DFT results

With DFT (LDA), we obtain for (Mg, Ti) co-doped layered hexagonal AlN with 8.33% Mg and 8.33% Ti on the cation sites, layers held flat (Al₄₀Mg₄Ti₄N₄₈ SQS supercell, one configuration, coherent with wurtzite (0001) at -2% biaxial strain) (remark: not checked against measurements) a lattice parameter a of 3.068 angstrom and a unit-cell dimension along the c axis of 4.452 angstrom. Calculations on rock salt Al0.75Sc0.25N with Be on 8.33% of the cation sites and O on 8.33% of the anion sites (stress-free, one quasi-random Al32Sc12Be4N44O4 cell) with DFT (LDA) (remark: not checked against measurements) yield a lattice parameter a of 4.129 angstrom.